Calculated properties

1. Mg₈TcCd₈Sn₁₅As₃₂ [P-4]: r²SCAN+rVV10 bulk elastic modulus 57 GPa
2. NdReBr [R-3m]: rev-vdW-DF2 average volume per atom 28.1 Å³/atom
3. In7Ga6SbP14 [R3]: r²SCANh magnetic moment per atom 0.00 μ_B/atom
4. FeCo₅Al₄ [P4/mmm]: r2SCAN meta-GGA largest local moment 3.04 μB, volume magnetization μ_0M 0.57 T, Fermi-level spin polarization magnitude 50 %, E(lowest non-FM order) − E(FM) 8 meV per magnetic atom
5. Sr₂SnO₄ [Pbam], element: O, temperature: 1200, vacancies: 2: PET-MAD corrected by r²SCAN, by classical dynamics (remark: perhaps an upper limit) log₁₀ of the oxygen self-diffusion coefficient (or its upper limit) from molecular dynamics with a DFT-corrected interatomic potential at 1200 K with 2% of O sites vacant -6.93 cm²/s
6. SrPbSiO5 [C2/c]: r2SCAN meta-GGA mass per unit volume 6.09 g/cm3, cohesion energy 5.32 eV atom⁻¹
7. (0001)-oriented ordered MoSe₀.₅S₁.₅ surface [P3m1]: r²SCAN+rVV10 (remark: from the mean of two unlike faces; about 0.4 eV less on a face of like energy) EA (semi-local DFT) 4.65 eV, ionization potential (semilocal DFT) 5.52 eV
8. Co5Si [Pmmn], (102) surface: r2SCAN meta-GGA surface formation energy 2.00 J/m2
9. Sn₂Te₂Se [C2/m]: r²SCAN+rVV10 rigidity modulus 18 GPa, modulus of elasticity in tension 47 GPa
10. (101)-oriented Ag₁₅CuGa₈B₈O₃₂ surface [C2]: r2SCAN meta-GGA (remark: may be polar) surface formation energy 0.57 J/m2
11. Pd₄BeI [I4/mmm]: r2SCAN meta-GGA average volume per atom 17.3 Å³/atom
12. Nb2CoOsSn2 [I-42d]: GGA-PBEsol mass per unit volume 10.06 g/cm3, signed distance to the hull of all other phases (positive above) 115 meV atom⁻¹, D(E_F) 0.97 per eV per atom